| crystal | space group | system | method | remark | result |
|---|---|---|---|---|---|
| RhSi | Pnma | Bᵢ, another low-energy site, B with 3 Rh and 4 Si neighbors, 1.66 Å from the nearest ideal Rh lattice position | r²SCAN | not checked against measurements | ΔE without ZPE vs. the lowest-energy r2SCAN site (B next to 4 Si and 5 Rh) 0.12 eV |
| hcp Ru(10-10) with one adsorbed Si atom per cell | - | cut with its top layer 0.78 Å above the next, 92 Å² surface cell | r²SCAN | - | mean Ru–Si bond distance across the interface between added atoms and substrate 2.44 angstrom |
| a-Ga₂O₃ | - | O atom (neighbours Ga at 1.82 Å (which has 4 O), Ga at 1.91 Å (5 O), Ga at 1.93 Å (5 O); 2.64 Å from the defect) at an O vacancy (charge +2; the missing O was bonded to 3 Ga; nearest metals Ga at 2.6 Å, Ga at 2.8 Å, Ga at 2.8 Å, Ga at 3.0 Å and Ga at 3.2 Å) | r²SCAN | not checked against measurements; a learned potential made the glass; without the cell's charged background, about 0.2 eV higher per unit of positive charge; with the core hole its sign may differ | O 1s XPS binding energy shift (initial-state approximation) referenced to the mean of all O sites in the defect-free film 0.38 eV; O 1s binding energy shift in the initial-state approximation, relative to the same atom without the defect 0.39 eV |
| diffusion of the Al vacancy along the coincidence interface of Al3Sc(111) with O-terminated α-quartz SiO2(0001) | - | 3:4 coincidence cell, rotation angle 30°, SiO₂ strained by 1.7% and 1.7% | GGA-PBEsol | the same calculation in r2SCAN missed its lab check; an idealized interface; a lower structure may exist | segregation energy relative to the same defect in bulk Al₃Sc (negative = favourable) -1.68 eV |
| an adlayer of Cp on Mo(321) | - | 1.11 nm² cell | rev-vdW-DF2 | not checked against measurements | average formation energy per adsorbate at a coverage of 0.9 nm⁻², relative to gas-phase CH₄ and H₂ 3.10 eV; average formation energy per adsorbate at a coverage of 1.8 nm⁻², relative to gas-phase CH₄ and H₂ 3.18 eV; average formation energy per adsorbate at a coverage of 2.7 nm⁻², relative to gas-phase CH₄ and H₂ 3.37 eV; average formation energy per adsorbate at a coverage of 3.6 nm⁻², relative to gas-phase CH₄ and H₂ 3.84 eV |
| gaseous NbCl4 | - | name: niobium tetrachloride | binary-encounter-Bethe (BEB) theory on Hartree-Fock orbitals with an ωB97M-V threshold | not checked against measurements; Hartree-Fock's electronic state may differ from DFT's | total ionisation cross section σ_ion for 10 eV electrons 0.158 Å²; total ionisation cross section σ_ion for 12 eV electrons 0.325 Å²; total ionisation cross section σ_ion for 15 eV electrons 1.35 Å²; total ionisation cross section σ_ion for 20 eV electrons 5.34 Å²; total ionisation cross section σ_ion for 30 eV electrons 10.5 Å²; total ionisation cross section σ_ion for 50 eV electrons 14.6 Å² |
| Si(OH)₃-N(SiH₃)₂ + H2O reaction in aqueous solution (Si–N cleavage, silicon nitride cluster model) | - | associative pathway in pure water, 3 extra explicit H2O | r²SCAN-D4/SMD//B3LYP-D4 | this method missed its lab check; ωB97M-V's Si-N barriers are far below those from measured etch rates | activation free energy at 25 °C (largest rise from the reactants or any earlier minimum) 87.9 kJ/mol; per-bond log10 TST rate (rate in s⁻¹) in water alone at T = 25 °C -2.6 |
| TiB₂ | P6/mmm | solute Ag atoms, chemical potentials bounded by the elemental phases or spontaneous vacancy formation, competing compounds not considered | r²SCAN | not checked against measurements; may not be converged with the cell's size; this route is in doubt | Ti-rich equilibrium activation enthalpy of interstitial diffusion, with its most stable site as the zero of energy 8.18 eV; B-rich equilibrium activation enthalpy of interstitial diffusion, with its most stable site as the zero of energy 10.37 eV |